| Crystal | Case | Theory | Remark | a_iso(¹¹B) [MHz] | Axial part b of the boron-11 hyperfine tensor (where A∥ = a + 2b) [MHz] |
|---|---|---|---|---|---|
| c-BN | (V_B + C_B) complex, charge +1, spin 3/2, about Cs symmetry, nucleus: B with 4 N at 1.52 to 1.59 Å, 4.08 Å from the atom with the most spin, mean of 2 alike | HSE | in a test radical the isotropic part was over 25% off the all-electron value | -6.62 | 1.06 |